## HfSSe [C2/m], two-dimensional (2D) nanosheet, 1 monolayer
r²SCAN+rVV10 results
hole mass (harmonic mean over directions): 0.225 m_e

## Cd₃Zn₂S₃TeSe [P1]
PBEsol results
remark: doubtful
hole mass (harmonic mean over directions): 0.234 m_e

## SnGe3Se2Te2 [Pm]
PBE results
remark: doubtful
hole mass (harmonic mean over directions): 0.250 m_e

## Cs₃KAg₄Ti₂Te₈ [Amm2]
r2SCAN results
hole mass (harmonic mean over directions): 0.438 m_e
energy of mixing from Cs2Ag2TiTe4 and K2Ag2TiTe4 in the P42/mcm structure: 2.463 meV/atom

## CdAl₂S₄ [C2]
mBJ results
remark: doubtful
hole mass (harmonic mean over directions): 2.109 m_e

## Sr₂OI₂ [Ibam]
PBE results
remark: doubtful
hole mass (harmonic mean over directions): 0.764 m_e

## Al5PAs4 [I-4m2]
LDA results
hole mass (harmonic mean over directions): 0.248 m_e

## CdMgAl₂Ga₂O₈ [Imm2]
PBEsol results
remark: doubtful
hole mass (harmonic mean over directions): 1.105 m_e

## orthorhombic SnSe [Pnma], two-dimensional (2D) nanosheet, 2-layer
rev-vdW-DF2 results
remark: doubtful
hole mass (harmonic mean over directions): 0.193 m_e

## PtS₂ [P3̄m1], two-dimensional (2D) nanosheet, 5-layer
LDA (VWN) results
remark: doubtful: the gap is so narrow that the bands may be inverted
hole mass (harmonic mean over directions): 1.931 m_e

## beta-GaSe
PBE+D3(BJ) results
hole mass (harmonic mean over directions): 0.217 m_e
experiment: hole mass 0.8 m_e (hexagonal, in the basal plane)

## BiGaO₃ [R32]
r²SCAN+rVV10 results
hole mass (harmonic mean over directions): 1.154 m_e